Calculated properties

crystal & system & theory & remark & energy cost of moving the N atom from the film into the electrode [eV] \\
\hline
a shorted capacitor of wurtzite AlN (0001) between NiAl(110) electrodes & 8 cation planes thick, CsCl-type NiAl strained to fit the film, abrupt single-domain model, polarized from bottom to top, with one N moved from the film's outermost layer into the electrode at the top interface, one per 42 Å², neutral cell & r2SCAN+rVV10 & not checked against measurements; the electrode is strained by up to 6.0%; includes a slide or shear of the stack; includes the electrode's rearranging & 4.56 \\